{"formula": "Cu6Zn5Ge", "sg": "P2/m, monoclinic", "case": "neutral N_i, vs. pure elements, 24 atoms/cell", "xc": "DFT-HSE06", "remark": "doubtful: it includes the strain energy of another functional's geometry", "defect formation energy [eV]": 2.67}
{"formula": "CoNi2InSb", "sg": "P-6m2, hexagonal", "case": "neutral Ni_Sb, vs. pure elements, 30 atoms/cell", "xc": "DFT-PBEsol", "defect formation energy [eV]": 1.85}
{"formula": "In4Ga3AlP8", "sg": "Pm, monoclinic", "case": "neutral V_P (site 4 of 8), vs. pure elements, 32 atoms/cell", "xc": "r2SCAN+rVV10+SOC", "remark": "doubtful: it includes the strain energy of another functional's geometry", "defect formation energy [eV]": 2.89}
{"formula": "Cu5Ge", "sg": "Cmmm, orthorhombic", "case": "neutral Cu_Ge, 36-atom cell, Ge-rich growth conditions", "xc": "DFT-HSE06", "remark": "doubtful: it includes the strain energy of another functional's geometry", "defect formation energy [eV]": -0.08}
{"formula": "MgPd4In3", "sg": "I4/mmm, tetragonal", "case": "neutral Pd_In (8-fold site), vs. pure elements, 32 atoms/cell", "xc": "MACE-MPA-0 (machine-learned potential)", "defect formation energy [eV]": 0.55}
{"formula": "Ba2OsHO6", "sg": "Cm, monoclinic", "case": "neutral V_O (site 5 of 5), vs. pure elements, 30 atoms/cell", "xc": "DFT-HSE06", "remark": "not the ground state; doubtful: it includes the strain energy of another functional's geometry", "defect formation energy [eV]": 1.32}
{"formula": "Ti5Hf2C2N5", "sg": "C2/m, monoclinic", "case": "neutral V_Ti (site 2 of 3), vs. pure elements, 42 atoms/cell", "xc": "r2SCAN+SOC", "remark": "doubtful: it includes the strain energy of another functional's geometry", "defect formation energy [eV]": 3.93}
{"formula": "CaMg11Pd", "sg": "C2/m", "case": "neutral Ca vacancy, 52-atom cell, from the pure elements", "xc": "DFT-PBEsol", "defect formation energy [eV]": 2.21}
{"formula": "Hf3AuCu2Zn3", "sg": "P31m", "case": "neutral Cu vacancy, 27-atom cell, from the pure elements", "xc": "PET-OMat-S (machine-learned potential)", "defect formation energy [eV]": 1.52}
{"formula": "Ti2WNb2C5", "sg": "R3m", "case": "neutral C vacancy (next to 6 Nb), 40-atom cell, from the pure elements", "xc": "r2SCAN+SOC", "remark": "doubtful: it includes the strain energy of another functional's geometry", "defect formation energy [eV]": 0.38}
{"formula": "ThPtIn", "sg": "P-62m, hexagonal", "case": "neutral Th_In, vs. pure elements, 27 atoms/cell", "xc": "DFT-HSE06", "remark": "doubtful: it includes the strain energy of another functional's geometry", "defect formation energy [eV]": 1.61}
{"formula": "In6Ga2As5Sb3", "sg": "Cm, monoclinic", "case": "neutral Sb_As (site 5 of 5), vs. pure elements, 32 atoms/cell", "xc": "r2SCAN+D4", "remark": "doubtful: it includes the strain energy of another functional's geometry", "defect formation energy [eV]": 0.44}
{"formula": "In7P2Sb5", "sg": "P1, triclinic", "case": "neutral V_In (site 2 of 7), vs. pure elements, 28 atoms/cell", "xc": "vdW-DF3-opt1", "remark": "doubtful: it includes the strain energy of another functional's geometry", "defect formation energy [eV]": 2.37}
{"formula": "CrMnRuSb", "sg": "F-43m, cubic", "case": "neutral V_Mn, vs. pure elements, 32 atoms/cell", "xc": "DFT-r2SCAN", "defect formation energy [eV]": 0.08}
{"formula": "CdHg2S3", "sg": "I-4m2", "case": "neutral Cd vacancy, 30-atom cell, from the pure elements", "xc": "DFT-PBEsol", "defect formation energy [eV]": 3.45}
{"formula": "ScHf6N8", "sg": "Fm-3m", "case": "neutral Hf vacancy, 30-atom cell, from the pure elements", "xc": "rev-vdW-DF2", "remark": "doubtful: it includes the strain energy of another functional's geometry", "defect formation energy [eV]": 5.71}
{"formula": "ordered La2Br2.5Cl0.5", "sg": "C2/m, monoclinic", "case": "neutral V_La (next to 4 Br and 2 Cl), vs. pure elements, 30 atoms/cell", "xc": "DFT-r2SCAN", "defect formation energy [eV]": 0.22}
{"formula": "LiSr2AgO4", "sg": "P4/mmm", "case": "neutral Ag vacancy, 32-atom cell, from the pure elements", "xc": "SCAN", "remark": "doubtful: it includes the strain energy of another functional's geometry", "defect formation energy [eV]": 3.82}
{"formula": "Ti4Pt3NiGe4", "sg": "Amm2", "case": "neutral Ge vacancy (next to 1 Ni, 3 Pt and 6 Ti), 24-atom cell, from the pure elements", "xc": "SevenNet-l3i5+D3(BJ) (machine-learned potential)", "defect formation energy [eV]": 2.95}
{"formula": "SrPtCuAs2", "sg": "P4/nmm, tetragonal", "case": "neutral V_Cu, vs. pure elements, 30 atoms/cell", "xc": "DFT-PBEsol", "defect formation energy [eV]": 0.42}
{"formula": "ordered GaAs0.25Sb0.75", "sg": "Cm, monoclinic", "case": "neutral Sb_i, vs. pure elements, 32 atoms/cell", "xc": "r2SCAN+D3(BJ)", "remark": "doubtful: it includes the strain energy of another functional's geometry", "defect formation energy [eV]": 3.43}
{"formula": "Fe2RhAu", "sg": "P4/mmm, tetragonal", "case": "neutral Fe_Rh, vs. pure elements, 32 atoms/cell", "xc": "DFT-HSE06", "remark": "doubtful: it includes the strain energy of another functional's geometry", "defect formation energy [eV]": 0.80}
{"formula": "Mg2YSnN", "sg": "P4/mmm, tetragonal", "case": "neutral Mg_i, vs. pure elements, 30 atoms/cell", "xc": "DFT-r2SCAN", "defect formation energy [eV]": 3.46}
{"formula": "Y6RuGa2", "sg": "P31m, trigonal", "case": "neutral Ru_Y (12-fold site), vs. pure elements, 27 atoms/cell", "xc": "DFT-HSE06", "remark": "doubtful: it includes the strain energy of another functional's geometry", "defect formation energy [eV]": 0.80}